Computed values

We ran HSE06 ΔSCF on r2SCAN+rVV10 geometries on a surface Zn atom (bonded to 4 O; 1.3 Å below the adsorbate-free surface's top heavy atom; Zn-O 1.95 to 2.03 Å) beside the adsorbed product of the step OH* + AcOH → OAc* + H2O on hydroxylated wurtzite ZnO(0001) surface with 5.6 OH per nm² in bridge sites (adsorbed at an areal density of 0.92/nm²) (remark: the slab has an unscreened polarization field; the slab's own field lowers the top's lines by roughly 0.2 eV against the substrate's; the product may have lower forms) and found that its XPS chemical shift of Zn 2p3/2 from the substrate component is 0.32 eV.